- Ga4HgP4Te (R3m, rhombohedral), -3.6% biaxial strain in (0001), no Poisson relaxation: PBEsol density of states within about 0.2 eV of the Fermi energy 0.140 states/eV per atom, strain energy 31.19 meV atom⁻¹, average in-plane stress (tensile positive) -6.589 GPa
- MgCd4SeS4 (I-4): PET-OMAD-S+D3(BJ) (machine-learned potential) θD from the mean sound velocity 209.3 K
- TaTiSi4 (C2/m): HSE06 calculated energy band gap 0.0 eV
- hcp cadmium, uniaxial strain ε = -1.5% along [11-20]: PBEsol softest optical mode frequency at q = 0 (negative if unstable) 38.70 cm-1, EPC constant λ 0.411, electron mean free path at 300 K 16.33 nm [experiment: unstrained Cd (hcp, P63/mmc): electron–phonon coupling constant = 0.38]
- CaSrO2 (P4/mmm, tetragonal), under an applied pressure of 6 GPa: PBEsol (remark: without LO-TO splitting) highest optical phonon frequency at Γ 403 cm-1
- ZrBa2Li2Se5 (C2/m, monoclinic): r2SCAN hole effective mass (harmonic mean over directions) 0.554 m_0, maximum phonon frequency at Γ (simulation cell) 403.7 cm-1
- Al2CuCo (Imm2, orthorhombic): GAM (remark: doubtful: it relaxed to a cell whose proportions differ from the given one's by over 8%) softest optical mode frequency at q = 0 (negative if unstable) 149.8 cm-1
- BaNaAs (P4/nmm, tetragonal): HSE06 calculated energy band gap 1.1 eV